DFT results

formula & space group & system & theory & remark & result \\
\hline
the Lu vacancy on Lu-terminated CrB-type LuSi(010) & - & ideal cut, lowest-energy termination & GGA-PBEsol & not checked against measurements; uses lower magnetic states in which it wasn't relaxed; this ideal face wouldn't be stable in equilibrium & effective energy of formation at 300 °C with respect to the bulk stoichiometric crystal 0.56 eV \\
cubic Mo₃Al & Pm3̄n, #223 & V_Mo–V_Al complex & r²SCAN & this method missed its lab check on diffusion in compounds & effective defect formation energy in the stoichiometric compound at 300 °C 6.40 eV \\
Au vacancy on Al-terminated P21/m AuAl(001) & - & ideal bulk cut, most stable termination, unit cell with β = 92° & GGA-PBEsol & not checked against measurements; its lowest form is Au vacancy plus Al on Au's site plus Au on Al's site; may depend on the cell's size; this ideal face wouldn't be stable in equilibrium & effective energy of formation at 300 °C with respect to the bulk stoichiometric crystal -0.37 eV \\
Ni5Al3 & Cmmm & Ni vacancy, with the a axis shorter than b & RPBE & the same calculation in r2SCAN missed its lab check on diffusion in compounds & effective defect formation energy in the stoichiometric compound at 300 °C 0.94 eV \\
tetragonal CuAl₂ & I4/mcm, #140 & Al–vacancy pair on the Cu sublattice & r²SCAN & this method missed its lab check on diffusion in compounds & effective defect formation energy in the stoichiometric compound at 300 °C 1.45 eV \\
surface Si vacancy on Si-terminated OsSi(111) (CsCl structure) & - & unreconstructed surface, lowest-energy termination & RPBE & not checked against measurements; this ideal face wouldn't be stable in equilibrium & effective energy of formation at 300 °C with respect to the bulk stoichiometric crystal 1.69 eV \\
Al3Zr & Pm-3m & Zr vacancy & GGA-PBEsol & the same calculation in r2SCAN missed its lab check on diffusion in compounds & effective defect formation energy in the stoichiometric compound at 300 °C 0.77 eV \\
Pt vacancy on the Pt-terminated (101) surface of I4/mmm Pt₂Si & - & unreconstructed surface, lowest-energy termination & r²SCAN & not checked against measurements; this ideal face wouldn't be stable in equilibrium & effective energy of formation at 300 °C with respect to the bulk stoichiometric crystal -0.16 eV \\
orthorhombic Al₂Ti & Cmmm, #65 & V_Al defect, a < b setting & RPBE & the same calculation in r2SCAN missed its lab check on diffusion in compounds & effective defect formation energy in the stoichiometric compound at 300 °C 1.58 eV \\
surface Si vacancy on Si-terminated RuSi(210) (CsCl structure) & - & unreconstructed surface, lowest-energy termination & r²SCAN & not checked against measurements; this ideal face wouldn't be stable in equilibrium & effective energy of formation at 300 °C with respect to the bulk stoichiometric crystal 0.36 eV \\
tetragonal Re₂Al & I4/mmm, #139 & V_Al defect & r²SCAN & this method missed its lab check on diffusion in compounds & effective defect formation energy in the stoichiometric compound at 300 °C 2.86 eV \\
Al atom adsorbed on Al–Sc-terminated L12-Al₃Sc(100) & - & unreconstructed surface, lowest-energy termination & RPBE & not checked against measurements & effective energy of formation at 300 °C with respect to the bulk stoichiometric crystal 1.13 eV \\